We ran EV93 on Ru3Ni2Cu (P4mm, no. 99) and found that its theoretical band-gap energy is 0.00 eV.
When Br (Cmce) is calculated with LDA (VWN), the theoretical band-gap energy is 1.24 eV.